Calculated properties

- the aqueous cleavage of the Hf-O bond of Hf(OH)3-OHf(OH)3 (a cluster model of HfO2) by NH3, 3 further explicit waters, etchant at 1 mol/L, a path on which the metal first binds the new group: ωB97M-V/SMD//B3LYP-D4 (remark: this method missed its lab check; includes the metal's uptake of water; the metal may hold too few waters; forms with a further bridge, which can be much lower, were left out) ΔG_RC relative to isolated reactants (T = 25 °C) -77.9 kJ mol⁻¹, relative Gibbs energy of TS1 (Hf-N formation, 25 °C, separated reactants taken as zero) -61.1 kJ mol⁻¹, free energy at 25 °C of the intermediate with the bond unbroken and a new non-aqua ligand on the metal centre, relative to the isolated reactants -115.9 kJ mol⁻¹, ΔG(isolated reactants → transition state 2) for cleavage of the Hf–O bond at 25 °C -47.9 kJ mol⁻¹, relative Gibbs energy of the post-reaction complex (25 °C, separated reactants as zero) -59.9 kJ mol⁻¹
- a-HfO₂/a-InGaZnO₄ stack, Ga atom (bonded to 3 O at 1.80 to 1.82 Å and 1 F at 1.88 Å; bonded to the added F; 3.3 Å into the amorphous InGaZnO4 from the interface) at an O vacancy with added F (charge +1; 2.6 Å into the amorphous InGaZnO4 from the interface) in a stack: HSE06 ΔSCF (remark: atoms' shifts narrowly missed their lab check; one small model of the interface; includes a wider rearrangement of the stack) E_B(Ga 2p, with defect) − E_B(Ga 2p, same atom without defect) 0.82 eV